Computed values

## C$_{18}$H$_{12}$Br$_{4}$ in P$\bar{1}$, under 4 GPa pressure
HSE06+D3(BJ) results
theoretical E$_{g}$^dir: 1.795 eV

## MnO$_{6}$ReSr$_{2}$ in Fm$\bar{3}$m
PBEsol results
remark: doubtful
average volume per atom: 12 Å^3/atom

## Cr$_{2}$Rh$_{3}$ in I4/mmm
PET-OMat-S (machine-learned potential) results
formation energy per atom: 0.1 eV per atom

## Mg$_{3}$MoN$_{4}$ in C2/m
HSE06 results
theoretical E$_{g}$^dir: 3.407 eV

## ordered In$_{0.375}$Al$_{0.625}$As$_{0.375}$Sb$_{0.625}$ in R3m
r2SCAN results
shear modulus (VRH average): 30.48 GPa
VRH-averaged elastic modulus E: 77.29 GPa
elastic stiffness c11: 99.90 GPa
elastic stiffness c12: 34.08 GPa
elastic stiffness c13: 29.72 GPa
elastic stiffness c33: 112.7 GPa

## PdPtTa$_{6}$ in Pm$\bar{3}$, uniaxial [111] strain of +1.6%
r2SCAN results
average volume per atom: 17 Å^3/atom

## PbS$_{2}$Sn in P$\bar{1}$
LDA results
electron effective mass: 0.22 m_0

## Cr$_{7}$Ti$_{6}$ in R$\bar{3}$m
r²SCAN-L results
near-Fermi-level density of states (DOS, window half-width ≈ 0.4 eV): 1.048 states/eV per atom

## Pt3AgCu4 in Pmm2
WC results
theoretical electronic band gap: 0.0 eV

## A15 Cr$_{3}$Rh
PBEsol results
average volume per atom: 12 Å^3/atom

## Co$_{5}$Mn$_{3}$Pd$_{2}$ in P3m1
PBEsol results
average volume per atom: 11 Å^3/atom

## Ta5WCo4 in P4/mmm
EAM (force field) results
shear modulus (VRH average): 45.35 GPa
VRH-averaged elastic modulus E: 125.1 GPa
elastic stiffness c11: 187.8 GPa
elastic stiffness c12: 170.7 GPa
elastic stiffness c13: 155.8 GPa
elastic stiffness c33: 220.5 GPa

## B$_{3}$InN$_{4}$ in Amm2, +1.5% equibiaxial strain in (010), other strain components zero
TPSS results
directionally averaged hole effective mass (harmonic mean): 0.397 m_0
strain energy per atom: 7.475 meV atom⁻¹
mean in-plane stress (negative in compression): 8.373 GPa

## Ti2FePd9 in P4/mmm
EAM (force field) results
elastic stiffness c44: 61.34 GPa
Poisson's ratio (Hill): 0.384
polycrystalline longitudinal sound velocity: 4.550 km s⁻¹
polycrystalline transverse sound velocity: 1.973 km s⁻¹
Θ$_{D}$ (elastic): 268.3 K

## As$_{5}$B$_{6}$Sb in Cm, -2% equibiaxial strain in (001)
PBEsol results
directionally averaged hole effective mass (harmonic mean): 0.233 m_0
strain energy per atom: 11.26 meV atom⁻¹
mean in-plane stress (negative in compression): -6.436 GPa

## Cu$_{4}$Zn$_{3}$ in Immm, under 5 GPa pressure
HSE06 results
theoretical electronic band gap: 0.0 eV

## ordered In$_{0.8}$Ga$_{0.2}$Sb$_{0.4}$As$_{0.6}$ in Cm
r2SCAN results
theoretical electronic band gap: 0.0 eV

## BaO$_{3}$Ta in P6$_{3}$/mmc
PBEsol results
average volume per atom: 14 Å^3/atom

## Cu$_{2}$S$_{2}$Se$_{2}$SnZn in P1
PBEsol results
average volume per atom: 21 Å^3/atom

## O$_{3}$TiV in R3c
evGW0@r²SCAN results
theoretical electronic band gap: 0.7 eV

## S$_{3}$Ti$_{2}$ in R$\bar{3}$c, at the lattice parameters of V$_{2}$S$_{3}$
r2SCAN results
near-Fermi-level density of states (DOS, window half-width ≈ 0.2 eV): 0.620 states/eV per atom

## C$_{2}$FeP$_{2}$Ru$_{3}$Sc$_{2}$ in Cm, +1.6% equibiaxial strain in (100)
r2SCAN results
a-axis length: 10.80 Å
lattice parameter b: 3.625 Å
c: 6.876 Å
ρ: 6.600 g/cc
mean NN distance: 2.044 Å
shortest Sc–neighbor distance in the first coordination shell: 2.497 Å

## Pt$_{2}$RuSi$_{4}$W$_{2}$ in P3m1
r2SCAN results
ρ: 10.89 g/cc
mean NN distance: 2.488 Å
a-axis length: 3.992 Å
c: 10.73 Å
⟨d$_{NN}$⟩ (Pt site, 8-fold coordination): 2.574 Å

## B$_{2}$Ga$_{2}$P$_{3}$Sb in R3m, +4.5% equibiaxial strain in (0001), other strain components zero
TASK results
directionally averaged hole effective mass (harmonic mean): 0.188 m_0